Q: What does GGA-PBEsol give for HfSnPb$_2$O$_6$ (R3m) (remark: doubtful)?
A: The m$_h$* (harmonic average over directions) is 1.808 m_0.